Computed values

Within r2SCAN ΔSCF on r2SCAN+rVV10 geometries, a Si atom (in Br3Si; bonded to 3 Br, and to O of the surface) of reacted SiBr4 (split into Br3Si (on Hf and O) and Br (on Hf)) on HfO$_{2}$($\bar{1}$11) (monoclinic, clean surface) (θ = 0.76 nm⁻²) (remark: not checked against measurements; other products may be lower) is found to have a ΔBE(Si 2p3/2) vs. gas-phase SiBr$_{4}$ (reference Si bonded to 4 Br) of -0.95 eV, a ΔBE_initial(Si 2p3/2) vs. Si bonded to 4 Br in SiBr$_{4}$(g) of -0.10 eV and a final-state component ΔE$_{final}$ of the Si 2p3/2 shift from Si bonded to 4 Br in SiBr$_{4}$ gas of -0.85 eV.
Within HSE06 ΔSCF on r2SCAN+rVV10 geometries, a Si atom (in a molecule with no bond to the surface; bonded to 3 O and C) of intact adsorbed SiMe(OMe)3 on (101)-oriented α-cristobalite SiO$_{2}$ with a single-silanol surface concentration of 4.9 × 10¹⁴ cm⁻² (θ = 0.61 nm⁻²) (remark: not checked against measurements) is found to have a core-level Si 2p3/2 binding-energy shift (relative to Si bonded to 3 O and C in gaseous SiMe(OMe)3) of 0.95 eV.